Simulation summary

Sr2Ti2Sb2OF2 (I4/mmm) was studied in BLYP, where its density of states within about 0.2 eV of the Fermi level equals 0.458 states/eV per atom.
Within DFT (PBE), V2Co3Cu3 (C2/m) is found to have a density of states within about 0.2 eV of the Fermi level of 0.670 states/eV per atom.
Within PBE+D3(BJ), ordered In0.5Al0.5O (P4/mmm) is found to have a density of states within about 0.2 eV of the Fermi level of 0.245 states/eV per atom and a mean Fermi velocity of 3.267 10⁵ m/s.
rock-salt ZnTe (Fm-3m) was studied in PW91, where its density of states within about 0.2 eV of the Fermi level equals 0.511 states/eV per atom and its mean Fermi velocity equals 6.214 10⁵ m/s.
Within optB88-vdW, RuOs (Cmmm) (at the lattice parameters of RuFe) is found to have a density of states within about 0.2 eV of the Fermi level of 1.590 states/eV per atom, a mean Fermi velocity of 3.939 10⁵ m/s and a largest spin moment on one atom of 0.000 μB.
TaTiRu2Co2 (Imm2) (ε_biax = -4.5% in the (010) plane, all other strains zero) was studied in DFT-LDA, where its density of states within about 0.2 eV of the Fermi level equals 1.093 states/eV per atom.
Within LAK, CoPt3GeSi3 (Pm) is found to have a density of states within about 0.2 eV of the Fermi level of 0.277 states/eV per atom.
hcp Y (P6_3/mmc) (-1.5% uniaxial strain parallel to [11-20]) was studied in DFT-LDA, where its density of states within about 0.2 eV of the Fermi level equals 1.904 states/eV per atom, its mean Fermi velocity equals 2.588 10⁵ m/s, its energy relative to the unstrained cell equals 1.336 meV/atom and its uniaxial stress, positive in tension equals -0.988 GPa.
AuCu6 (R-3m) (-1.5% uniaxial strain parallel to [0001]) was studied in DFT (PBEsol), where its density of states within about 0.2 eV of the Fermi level equals 0.303 states/eV per atom and its energy relative to the unstrained cell equals 1.621 meV/atom.
CrWCN (P3m1) was studied in r2SCAN meta-GGA, where its density of states within about 0.2 eV of the Fermi level equals 0.514 states/eV per atom and its mean Fermi velocity equals 3.531 10⁵ m/s.
CoBi2GeO6 (R3) (ε_biax = -2.25% in the (0001) plane, all other strains zero) was studied in DFT (PBE), where its density of states within about 0.2 eV of the Fermi level equals 0.607 states/eV per atom, its spin polarisation near the Fermi level equals -99.64 % and its largest spin moment on one atom equals 2.477 μB.
ZnCTe2 (R3m) was studied in rev-vdW-DF2, where its density of states within about 0.2 eV of the Fermi level equals 0.407 states/eV per atom and its mean Fermi velocity equals 4.716 10⁵ m/s.
Within PBE+D3(BJ), ZrTiBr3Cl3 (P31m) ((0001) in-plane biaxial strain of -0.5%) is found to have a density of states within about 0.2 eV of the Fermi level of 0.537 states/eV per atom, a spin polarisation near the Fermi level of 80.17 %, a largest spin moment on one atom of 0.322 μB, an energy relative to the unstrained cell of 0.225 meV/atom and a mean in-plane stress, positive in tension of -0.134 GPa.
An isolated sheet of ReSSe (at the lattice parameters of WSSe) was studied in r2SCAN meta-GGA, where its density of states within about 0.2 eV of the Fermi level equals 1.329 states/eV per atom.
Ta2VN3 (P-6) (-0.8% uniaxial strain parallel to [1-100]) was studied in DFT (PBEsol) (remark: doubtful), where its density of states within about 0.2 eV of the Fermi level equals 0.187 states/eV per atom.
LiAgH2 (I4_1/amd) was studied in rev-vdW-DF2, where its density of states within about 0.2 eV of the Fermi level equals 0.034 states/eV per atom.
Pt5TlSi (P4/mmm) ((001) in-plane biaxial strain of +0.75%) was studied in PBE+rVV10L, where its density of states within about 0.2 eV of the Fermi level equals 0.492 states/eV per atom.
Within DFT (PBEsol), an isolated sheet of CdSnS3 (biaxial in-plane strain ε = +0.75%) is found to have a density of states within about 0.2 eV of the Fermi level of 0.321 states/eV per atom.
MgGa3 (Pm-3m) was studied in SCAN, where its density of states within about 0.2 eV of the Fermi level equals 0.321 states/eV per atom and its mean Fermi velocity equals 13.69 10⁵ m/s.
Within r2SCAN meta-GGA, Bi2CuSn (Pm) (on the lattice of In2CuSn) is found to have a density of states within about 0.2 eV of the Fermi level of 0.493 states/eV per atom.
Within DFT (PBE), GeSiCSn (Pmm2) (pressurized to 4.5 GPa) is found to have a density of states within about 0.2 eV of the Fermi level of 0.247 states/eV per atom and a mean Fermi velocity of 8.656 10⁵ m/s.
Within DFT (PBEsol), CaZrCo4Si4 (C2/m) (-1.5% uniaxial strain parallel to [010]) (remark: doubtful: the average over energy may be far from the value at the Fermi level itself, and can even change the other way) is found to have a density of states within about 0.2 eV of the Fermi level of 0.544 states/eV per atom.
SrCaCu2Sb2 (P-3m1) (+1% uniaxial strain parallel to [0001]) was studied in DFT (PBE) (remark: doubtful), where its density of states within about 0.2 eV of the Fermi level equals 0.078 states/eV per atom.
RbKRe4As4 (C2/m) (+0.5% biaxial strain in the (010) plane) was studied in DFT-LDA, where its density of states within about 0.2 eV of the Fermi level equals 0.513 states/eV per atom.